Simulation summary

At the PBEsol+SOC level, the (010) surface of TiTaO4 (space group P2/c) (5.6 Å film) shows a magnetic moment of 0.2 μB/atom.
According to r2SCAN meta-GGA, a (0 1 0)-oriented surface of orthorhombic CrPt5 (space group Cmmm, no. 65) (5.8 Å film) has a magnetic moment of 0.5 μB/atom.
At the r²SCAN+rVV10 level, the (10-11) surface of Fe2CoNi2 (space group R-3m) (4.3 Å film) shows a magnetic moment of 1.9 μB/atom.
At the r2SCAN meta-GGA level, the (001) surface of Ti2IrO5 (space group C2/m) (9.7 Å film) shows a magnetic moment of 0.1 μB/atom.